First-principles data

BAl₃Sb₄ (space group P4̄m2) | DFT (LDA) | shear modulus (Hill average) 34.03 GPa | Young's modulus (Hill average) 86.80 GPa | elastic constant C11 113.5 GPa | elastic constant C12 28.20 GPa | elastic constant C13 47.46 GPa
ordered PbHf₀.₅Ti₀.₅O₃ (space group P4mm) | SevenNet-l3i5+D3(BJ) (machine-learned potential) | shear modulus (Hill average) 53.23 GPa | Young's modulus (Hill average) 139.8 GPa | elastic constant C11 254.7 GPa | elastic constant C12 95.42 GPa | elastic constant C13 85.80 GPa | elastic constant C33 138.6 GPa